crystal, symmetry, functional, net moment [μB/atom]
NiS2 (nickel disulfide), No. 115, DFT-r2SCAN, 0.00